compound, system, theory, remark, "shortest interfacial Mo–Si bond, adsorbate Mo to surface Si [Å]", shortest bond from adsorbate Mo to surface Mo [Å], "shortest interfacial O–Si bond, adsorbate O to surface Si [Å]", longest intra-adsorbate Mo-O bond length [Å]
MoO₂ adsorbed on silicon-terminated Mo₃Si(110) after deposition of 14.8 at./nm² of silicon, 1.35 nm² cell, rev-vdW-DF2, the surface itself rearranges; a ligand has nearly left the adsorbed molecule; the layer has a lower arrangement that the search missed, 2.47, 3.24, 1.74, 2.22